DFT results

compound, symmetry, theory, result
Nb4RhPt3, "P4/mmm, tetragonal", r²SCAN, interband ε2 (0.5 eV) 49; interband ε2 (0.75 eV) 33; interband ε2 (1 eV) 32; interband ε2 (1.25 eV) 33; interband ε2 (1.5 eV) 38; interband ε2 (2 eV) 34
RbSbS2, "P-1, triclinic", r2SCAN+rVV10, bulk modulus 22 GPa
La3Cu2B2N3, "I4/mmm, tetragonal", r²SCAN, nearest neighbours (B–N) 1.43 Å; nearest neighbours (Cu–B) 2.27 Å; nearest neighbours (La–N) 2.55 Å
Ti5VFe4, "P4/mmm, tetragonal", r²SCAN, field gradient Vzz (V) 4.91 ×10²¹ V/m²; field gradient's asymmetry (V) 0.00; quadrupole coupling size (V) 6.18 MHz; highest NQR line (V) 1.32 MHz
MnFe14Ge, "Cmmm, orthorhombic", r²SCAN, quadrupole coupling size (Ge) 8.04 MHz; highest NQR line (Ge) 1.34 MHz
BaSr2Sn6, "P6/mmm, hexagonal", r²SCAN, absorption of a small sphere in water (400 to 700 nm) 17 μm²/μm³; absorption of a small sphere in water (700 to 1350 nm) 9.7 μm²/μm³
Sc3Zn2Ga, "P4/mmm, tetragonal", r²SCAN, states at the Fermi level per eV per atom of its element (Sc 3d) 1.18; states at the Fermi level per eV per atom of its element (Zn 3d) 0.023; states at the Fermi level per eV per atom of its element (Ga 4s) 0.016; states at the Fermi level per eV per atom of its element (Ga 4p) 0.23
MnNi2Pt, "I-4m2, tetragonal", r²SCAN, mean Bader basin volume (Mn) 9.8 Å³; mean Bader basin volume (Ni) 11.1 Å³; mean Bader basin volume (Pt) 18.0 Å³
YTi5, P-62m, r²SCAN, states at the Fermi level per eV per atom of its element (Y 4d) 0.49; states at the Fermi level per eV per atom of its element (Ti 3d) 0.88
SrZnF6, "P-1, triclinic", r²SCAN, gap slope with pressure -63.9 meV/GPa; calculated gap slope with log volume 2.05 eV; calculated least direct gap slope with log volume 3.32 eV; log moment slope with log volume 0.04; hydrostatic bulk modulus 32.1 GPa
copper uranate, "P21/c, monoclinic", r²SCAN, distance to the next valence band of its spin 0.02 eV
Ba3Yb2O5Te, "P4/mmm, tetragonal", HSE06, calculated band gap 3.0 eV
CuMnGaS4, "P4122, tetragonal", r²SCAN, shear modulus 46.1 GPa; Young's modulus 118 GPa; Poisson ratio 0.28; density 4.34 g/cm³; hydrostatic bulk modulus 91.6 GPa; universal anisotropy index 0.35
Zr3Zn2Al3, "Cmcm, orthorhombic", r²SCAN, reflectance (450 nm) 43 %; reflectance (550 nm) 48 %; reflectance (633 nm) 51 %; reflectance (650 nm) 52 %
Ni4Rh, "I4/mmm, tetragonal", r²SCAN, elastic constant (C11) 389 GPa; elastic constant (C12) 114 GPa; elastic constant (C13) 178 GPa; elastic constant (C33) 299 GPa; elastic constant (C44) 151 GPa; elastic constant (C66) 81.3 GPa
Y6Te2Se, "C2/m, monoclinic", r2SCAN+rVV10, states at the Fermi level 0.55 per eV per atom